MnWN2 (Pbcm) / DFT (r2SCAN) / bulk elastic modulus: 267 GPa
orthorhombic C6H4CdN2O4S3 (#19) / r²SCAN+rVV10 / m_h* along a: 2.5 m_e / hole mass along the b-axis: 6.6 m_e
Mg4Au2In5 (P2/m) / DFT (r2SCAN) / bare conduction-electron plasma energy E_p: 6.47 eV / lowest principal unscreened plasma frequency: 5.85 eV / lowest volume plasmon energy E_p: 10.95 eV / quasi-static Q_LSPR (−ε_1/ε_2) at 633 nm: 1.7 / percentage of solar radiation absorbed by an opaque slab: 16 % / T_lum (film thickness 10 nm): 18 %
tetragonal BaLuCuFeO5 (#99) / r²SCAN+U / basal-plane hole effective mass: 0.38 m_e
Sr2Ni3Al9 (C2/c) / DFT (r2SCAN) / density of states at the Fermi energy: 0.20 per eV per atom
La8Sn5Bi (I-4) / DFT (r2SCAN) / bulk elastic modulus: 49 GPa
hexagonal SrMg2Pt3 (#191) / DFT (r2SCAN) (remark: metallic, and in good metals electrons carry most of the heat) / bulk-to-shear modulus ratio: 2.07 / longitudinal wave velocity: 4.08 km/s / v_t: 2.21 km/s / average speed of sound: 2.47 km/s / Debye temperature: 274 K / lower limit of lattice thermal conductivity: 0.66 W/mK
monoclinic NaAg2InF6 (#14) / DFT (r2SCAN) / NN In–F separation: 2.08 Å / NN Na–F separation: 2.24 Å / NN Ag–F separation: 2.41 Å
tetragonal Ca2YMg3 (#123) / DFT (r2SCAN) / partial DOS of Ca 3d states at E_F per eV and Ca atom: 0.76 / partial DOS of Y 4d states at E_F per eV and Y atom: 1.22
rhombohedral Mg2MnIrO6 (#146) / r²SCAN+U / NN Mn–O separation: 1.94 Å / NN Ir–O separation: 1.97 Å / NN Mg–O separation: 2.01 Å
hexagonal ZrCu3Zn2 (#194) / DFT (r2SCAN) / computed band gap E_g: 0.00 eV
monoclinic Ba2BiAmO6 (#12) / DFT (r2SCAN) / electron effective mass along b: 1.3 m_e / effective mass m_n* for electrons 4° away from the a axis: 4.6 m_e